Calculated properties

Q: What does ωB97M-V/SMD//B3LYP-D4 give for HCl-driven scission of the Ge–O bond of Ge(GeH$_3$)$_3$–OGeH$_3$, a cluster model of native germanium oxide, in aqueous solution (3 further explicit waters, etchant at 1 mol/L, its parts already together, associative path) (remark: this method missed its lab check; no saddle was found, so a constrained structure stands in for it)?
A: The electronic energy of TS1 (Ge–Cl bond formation) relative to the isolated reactants is -37.7 kJ mol⁻¹ and the electronic energy of TS2 (Ge-O bond cleavage) relative to the separated reactants is -70.1 kJ mol⁻¹.

Q: What does ωB97M-V/SMD//B3LYP-D4 give for wet-etch cleavage of the Si–P bond of SiF$_3$–PH$_2$ (Si:P cluster model) by OH⁻(aq) (3 further explicit waters, etchant at 1 mol/L, associative path) (remark: this method missed its lab check; no saddle was found, so a constrained structure stands in for it)?
A: The electronic energy of TS1 (Si–O bond formation and H transfer) relative to the separated reactants is -18.5 kJ mol⁻¹.

Q: What does ωB97M-V/SMD//B3LYP-D4 give for the Si–Si cleavage step in silicon wet etching by aqueous OH⁻ with N(CH$_3$)$_4$⁺ (cluster model SiHF$_2$-SiH$_3$) (3 further explicit waters, etchant at 1 mol/L, its parts already together, associative path) (remark: this method missed its lab check; no saddle was found, so a constrained structure stands in for it)?
A: The electronic energy of TS1 (Si–O bond formation) relative to the isolated reactants is -24.8 kJ mol⁻¹.